Q: What does WC give for Fe3Pt2 (I4/mmm, no. 139)?
A: The magnetic moment per atom is 1.73 μB/atom.